{"compound": "Mg2PdGa2", "space_group": "C2/m, no. 12", "method": "r2SCAN", "ΔHf [eV atom⁻¹]": -0.4}
{"compound": "ordered Mg1.5Zn0.5Ga", "space_group": "Ibam, no. 72", "method": "r2SCAN", "ΔHf [eV atom⁻¹]": -0.1}
{"compound": "CsBa2(N3)5", "space_group": "Pnma, no. 62", "method": "r2SCAN", "ΔHf [eV atom⁻¹]": -0.2}
{"compound": "RhIr", "space_group": "C2/m", "method": "r2SCAN", "ΔHf [eV atom⁻¹]": 0.0}
{"compound": "Ba5Si2N6", "space_group": "C2/m, no. 12", "method": "r2SCAN", "ΔHf [eV atom⁻¹]": -1.1}
{"compound": "LaZnSi", "space_group": "P6_3/mmc, no. 194", "method": "r2SCAN", "ΔHf [eV atom⁻¹]": -0.7}
{"compound": "RbCoPaS3", "space_group": "Cmcm, no. 63", "method": "r2SCAN", "ΔHf [eV atom⁻¹]": -1.5}
{"compound": "C8H8Cu2N8", "space_group": "P2_1/c, no. 14", "method": "r²SCAN+rVV10", "ΔHf [eV atom⁻¹]": 0.1}